Q: What does HSE06 give for a Si_Hf-Ti_Hf pair in HfO₂ in No. 29 (lowest-energy configuration for each charge state) (remark: the supercell may bias an open shell's anisotropy; not checked against measurements)?
A: The formation energy shift per percent of tensile biaxial (001) strain, q = -1, at E_F = E_V is 28 meV/% and the dE_f/dε (uniaxial stress ∥ [100], tensile ε > 0, q = -1, E_F = E_VBM) is -72 meV/%.